the product complex of the gas-phase ligand exchange RuH(O)F3 + SiH4 → RuH2(O)F2 + SiH3F, singlet by ωB97X-D3(BJ) => total Hirshfeld charge on the first reactant's atoms -0.17 e